Calculated properties

[r2SCAN+rVV10] VWSe2Te2 in P3m1: a = 3.441 angstrom, length of lattice vector c = 13.50 angstrom, calculated density = 7.771 g/cc, mean distance to the closest neighbouring atom = 2.582 angstrom
[HSE06] BaCa2Br6 in P-31m, -1.2% uniaxial strain along [0001]: a = 7.502 angstrom, length of lattice vector c = 6.886 angstrom, calculated density = 3.448 g/cc, mean distance to the closest neighbouring atom = 2.943 angstrom, minimum distance from Br to its nearest neighbors = 2.905 angstrom, longest Br–X distance (X = first-shell neighbor) = 3.248 angstrom
[r2SCAN] BiSbGeO5 in #8, +2.4% [001] uniaxial strain: a = 5.395 angstrom, lattice parameter b = 15.79 angstrom, length of lattice vector c = 5.559 angstrom, calculated density = 6.779 g/cc, mean distance to the closest neighbouring atom = 1.903 angstrom, minimum distance from Ge to its nearest neighbors = 1.732 angstrom
[HSE06] MgZn3Si4As8 in P1: a = 6.516 angstrom, lattice parameter b = 6.793 angstrom, length of lattice vector c = 8.009 angstrom, calculated density = 4.367 g/cc, mean distance to the closest neighbouring atom = 2.386 angstrom
[r2SCAN] La2AgCuSi2 in #187: a = 4.361 angstrom, length of lattice vector c = 8.250 angstrom, calculated density = 6.177 g/cc, mean distance to the closest neighbouring atom = 2.754 angstrom
[r2SCAN] BaPtZn in #194, -1% [11-20] uniaxial strain: a = 4.444 angstrom, length of lattice vector c = 9.206 angstrom, calculated density = 8.462 g/cc, mean distance to the closest neighbouring atom = 2.843 angstrom, minimum distance from Pt to its nearest neighbors = 2.554 angstrom, longest Pt–X distance (X = first-shell neighbor) = 2.558 angstrom
[r2SCAN] BaHAt in #129: a = 4.791 angstrom, length of lattice vector c = 8.102 angstrom, calculated density = 6.219 g/cc, mean distance to the closest neighbouring atom = 3.035 angstrom, mean bond length at the At site for 14-fold coordination = 3.893 angstrom
[r2SCAN+D3(BJ)] 2H-tin(IV) sulfide in #164: a = 3.658 angstrom, length of lattice vector c = 5.945 angstrom, calculated density = 4.407 g/cc, mean distance to the closest neighbouring atom = 2.569 angstrom, minimum distance from S to its nearest neighbors = 2.569 angstrom, longest S–X distance (X = first-shell neighbor) = 2.569 angstrom; vs observed: a = 3.66 Å (C6 (CdI2 type)), density 4.5 g/cm³ (288 to 298 K)
[r2SCAN] rock-salt ZrN in Fm-3m, -2.4% biaxial strain in the (111) plane: a = 4.546 angstrom, calculated density = 7.449 g/cc, mean distance to the closest neighbouring atom = 2.273 angstrom, minimum distance from Zr to its nearest neighbors = 2.273 angstrom, longest Zr–X distance (X = first-shell neighbor) = 2.273 angstrom, out-of-plane strain normal to (111) = 2.113 %; vs observed: unstrained ZrN (cubic, Fm-3m): density 7.35 g/cm³ (theoretical density); unstrained ZrN (rock salt, Fm-3m): a = 4.61 Å
[r2SCAN] Zn2Si2PAs3 in C2, +1% biaxial strain in the (001) plane: a = 12.23 angstrom, lattice parameter b = 5.613 angstrom, length of lattice vector c = 5.507 angstrom, calculated density = 4.363 g/cc, mean distance to the closest neighbouring atom = 2.339 angstrom, minimum distance from P to its nearest neighbors = 2.284 angstrom
[r2SCAN] Sr2CaPbTe4 in #10: a = 8.066 angstrom, lattice parameter b = 4.658 angstrom, length of lattice vector c = 8.088 angstrom, calculated density = 5.406 g/cc, mean distance to the closest neighbouring atom = 3.267 angstrom, interaxial angle β in the conventional cell = 109.4 °
[HSE06] ScInSe2 in #194: a = 3.905 angstrom, length of lattice vector c = 15.44 angstrom, calculated density = 5.174 g/cc, mean distance to the closest neighbouring atom = 2.852 angstrom, minimum distance from Sc to its nearest neighbors = 2.720 angstrom, longest Sc–X distance (X = first-shell neighbor) = 2.720 angstrom
[r2SCAN] Hf3ZrTi2Au3Cu3 in #35, +1.2% [001] uniaxial strain: a = 4.694 angstrom, lattice parameter b = 14.08 angstrom, length of lattice vector c = 6.292 angstrom, calculated density = 12.01 g/cc, mean distance to the closest neighbouring atom = 2.738 angstrom, minimum distance from Hf to its nearest neighbors = 2.748 angstrom
[r2SCAN] ordered Mg0.25Hg0.5Zn0.25Se in #160, +1.6% [0001] uniaxial strain: a = 4.215 angstrom, length of lattice vector c = 42.25 angstrom, calculated density = 6.182 g/cc, mean distance to the closest neighbouring atom = 2.565 angstrom, minimum distance from Mg to its nearest neighbors = 2.575 angstrom, longest Mg–X distance (X = first-shell neighbor) = 2.590 angstrom
[r2SCAN] MgZn2Se3 in #119, -1% (001) biaxial strain: a = 4.024 angstrom, length of lattice vector c = 17.52 angstrom, calculated density = 4.587 g/cc, mean distance to the closest neighbouring atom = 2.472 angstrom, minimum distance from Mg to its nearest neighbors = 2.546 angstrom, longest Mg–X distance (X = first-shell neighbor) = 2.546 angstrom
[r2SCAN] K2NaInI4 in #10: a = 8.461 angstrom, lattice parameter b = 4.888 angstrom, length of lattice vector c = 8.547 angstrom, calculated density = 3.601 g/cc, mean distance to the closest neighbouring atom = 3.406 angstrom, interaxial angle β in the conventional cell = 109.3 °